According to r2SCAN with independent particles and HSE06's gap, at 532 nm, Sr2MgWO6 in I4/m (gap: HSE06, wavelength: 532, thickness: 500) has a real part of the refractive index at 532 nm (provided the direct gap exceeds the photon energy) of 2.10 and a birefringence Δn at 532 nm for a photon energy below the direct gap of 0.008.
At the DFT-r2SCAN level, SnSc2O5 in Amm2 shows a highest piezoelectric coupling k² for thickness-longitudinal vibration of 0.1 %, a piezoelectric charge coefficient d33 along the direction of its maximum of 1.1 pC/N, an e33,max of 0.19 C/m2, a maximum effective transverse piezoelectric coefficient e31,f of 0.16 C/m2, a maximum longitudinal piezoelectric voltage coefficient of 12.5 mV m/N and a (e31,f²/ε)_max of 0.3 GPa.
At the r2SCAN+rVV10 level, a PbGeS2(10-14) slab in R3m shows a surface energy σ of 0.3 J m-2.
According to DFT-r2SCAN, VZr5Sb2 in I4/mcm has a net spin moment of 0.0 μ_B/atom.
According to DFT-r2SCAN, Dy3CS2 in C2/m has a compression modulus of 109 GPa.
According to AMSET (on r2SCAN's bands), SnK2As2S6 in P-3 has a μe in the photodiode of 29.0 cm²/(V s) and a μp in the photodiode of 3.2 cm²/(V s).
According to Boltzmann equation in the hybrid HSE06, SnHgCu2Te2Se2 in C2 (temperature: 300) has an average fractional linewidth Γ/ω at T = 300 K from the HSE06 phonon BTE of 3.68 % and a proportion of lattice thermal conductivity due to interband phonon tunnelling at 300 K (Boltzmann transport, HSE06) of 3.56 %.
According to DFT-PBEsol, ZnPdZr6 in Pm-3 has an ω_log of 12.4 meV, a clean-limit London penetration depth of 70 nm, a clean-limit coherence length of 26 nm, a relative spread of the superconducting gap Δk across the Fermi surface of 28 % and a λ⟨ω²⟩ of 192 meV².